Simulation summary

Y2Pt12Si7 [P-3] was studied in DFT (r2SCAN), where its absorption of a small sphere in water (400 to 700 nm) equals 16 μm²/μm³ and its absorption of a small sphere in water (700 to 1350 nm) equals 5.0 μm²/μm³.
RaCaAs2 [P-6m2] was studied in r2SCAN+rVV10, where its absorption of a small sphere in water (400 to 700 nm) equals 4.5 μm²/μm³ and its absorption of a small sphere in water (700 to 1350 nm) equals 0.78 μm²/μm³.